Computed values

r2SCAN gives the Sc_Hf–v_O center in ordered Hf0.5Zr0.5O2 (Pc, No. 7) (2Hf+2Zr-coordinated O site (mean 2.19 Å), net spin polarization 1 μB in the -2 charge state and 0 μB in the -3 charge state, -3 state taken in its metastable configuration) (remark: the pair isn't bound at some charges; one charge would lose its carrier to a band; the host itself traps this carrier about as well; this method missed its lab check) a transition level above valence band (-2/-3) of 4.70 eV and a transition level below conduction band (-2/-3) of -0.24 eV.
HSE06-D3(BJ)//r2SCAN+rVV10 gives the reaction SiH4(g) + Cl* → SiH3* + HCl(g) (exchange with a surface group; the two bonds swap partners) at a surface Ge atom on Cl-covered Ge(110) (in-plane supercell area 1.36 nm²) (remark: not checked against measurements; includes the strain of a crowded layer) an adsorption energy before reaction (negative if bound) of -0.17 eV and a reaction energy (from the separated reactants to the separated products) of 0.03 eV.
rev-vdW-DF2 on r2SCAN+rVV10 geometries gives the reaction Mg-O + H2 → Mg-H + H-O of one molecule with one Mg-O bond in amorphous MgSiO3 (at one 2.21 Å bond picked as typical, with the attacked Mg bonded to 5 O, and the leaving O to 2 Si and 1 Mg at angles of 90° and 120° to the bond) (remark: barely checked against measurements; a learned potential made the glass; other bonds change too; probably about 0.2 eV too low, to judge by coupled cluster on molecules; the search is unsure in glasses with a metal; the highest of 2 saddles) a transition-state energy (relative to the free gas and the empty glass) of 2.46 eV and an activation barrier (from the molecule's lowest state beside the bond) of 2.60 eV.
LC-ωPBE-D3(BJ)/SMD//B3LYP-D4 predicts that aqueous-phase scission of the aluminum–arsenic bond in AlCl2(H2O)-AsH2 (a molecular model for AlAs) by HBr (+3 explicit H2O, 1 M etchant in already associated form, alternative to the lowest route found, entering ligand binds the metal first) (remark: this method missed its lab check; the metal has fewer neighbors than in many solids, so may react far more easily than its film; the metal may hold too few waters; ωB97M-V's barriers on metals are below measured ones) has a Gibbs energy barrier at 25 °C (largest rise from the reactants or any minimum reached first) of 46.5 kJ/mol.
HSE06 gives the B_C–B_C center in zinc-blende SiC (3C polytype, charge +1, spin 1/2, about Cs symmetry, nucleus: Si with 3 C at 1.88 to 1.89 Å and 1 B at 1.94 Å, 1.94 Å from the atom with the most spin, mean of 2 alike) (remark: probably depends on the cell's size) a net spin on the atom (in its Voronoi cell) of 0.001 electrons, a net s spin on the atom (in its PAW sphere) of -0.001 electrons, a net p spin on the atom (in its PAW sphere) of -0.001 electrons and a net d spin on the atom (in its PAW sphere) of 0.003 electrons.
r2SCAN predicts that As-site S at the As-core Frank partial dislocation of vacancy character in GaAs (F-43m, No. 216) (Burgers vector b = 1/3⟨111⟩, dislocation line ∥ ⟨110⟩, stacking fault plane (111), most stable core found, defect spacing along the line 16.0 Å) (remark: this method missed its lab check in Si; the clean core has a lower form, which was corrected for; includes the potential of a charged line, which depends on the cell) has a binding energy to the dislocation (positive if they attract, charge +1) of 0.84 eV.
a mean-field microkinetic model on optB88-vdW//rev-vdW-DF2 (worse than guessing on published processes) gives MoO2Br2-then-Si3H8 thermal ALD of MoSi2 on Mo/Si-terminated tetragonal MoSi2 (110) (doses: 10 Pa for 2 s then 100 Pa for 10 s, with 5 s purges) (remark: this model missed its lab check; some by-products' volatility is assumed; no growth of MoSi2, with solid SiO2 favoured; that may be false, as this functional puts deposition too far uphill) a net Mo growth per cycle (100 °C) of 0.00 atoms/nm², a net Si growth per cycle (100 °C) of 0.00 atoms/nm², a net Mo growth per cycle (300 °C) of 0.00 atoms/nm², a net Si growth per cycle (300 °C) of 0.00 atoms/nm², a net Mo growth per cycle (400 °C) of 0.00 atoms/nm² and a net Si growth per cycle (400 °C) of 0.00 atoms/nm².
r2SCAN+rVV10//rev-vdW-DF2 gives the reaction HfCpCl3* → HfCpCl2* + Cl* on Si-terminated HfSi(210) (axes b < c < a) (remark: the same calculation in rev-vdW-DF2 missed its lab check) an activation barrier from the adsorbed reactant of 0.45 eV and an energy of the transition state relative to the gas-phase reactant of -2.03 eV.
DD-PBE0 on HSE06 geometries predicts that Ru_Ge in rutile GeO2 (P4_2/mnm, No. 136) (charge 0, spin 1, about D2h symmetry, nucleus: Ge with 6 O at 1.86 to 1.92 Å, 2.91 Å from the atom with the most spin, mean of 2 alike) (remark: the isotropic part lacks core polarization) has an isotropic ⁷³Ge hyperfine coupling a of 3.05 MHz and an axial ⁷³Ge hyperfine coupling b (A∥ = a + 2b) of 0.08 MHz.
r2SCAN+rVV10 gives the reaction N(surface) + 3/2 F2(g) → 3 F(surface) + 1/2 N2(g) on initially clean (10-10) surface of GaN after 2.0 N per nm² have each been replaced by 3 F (0.99 nm² slab cell) (remark: not checked against measurements) a mean reaction energy (from zero up to this coverage) of -11.42 eV.
ωB97M-V//ωB97X-D3(BJ) predicts that the gas-phase dissociative ionization e⁻ + SnH3(hmds) → SnH3 + hmds⁺ (rearranged) + 2 e⁻ (hmds: bis(trimethylsilyl)amido) (remark: not checked against measurements) has a thermochemical threshold energy at 0 K of 8.98 eV.
r2SCAN+rVV10 predicts that the reaction 1/2 F2(g) → F(surface) on bare Rh(100) following fluorine adsorption, 3.5 × 10¹⁴ cm⁻² F added (1.15 nm² slab cell) (remark: this method missed its lab check; its electronic state is in doubt) has a mean reaction energy (from zero up to this coverage) of -3.14 eV and a mean reaction energy (from 0.9 per nm² up to this coverage) of -3.15 eV.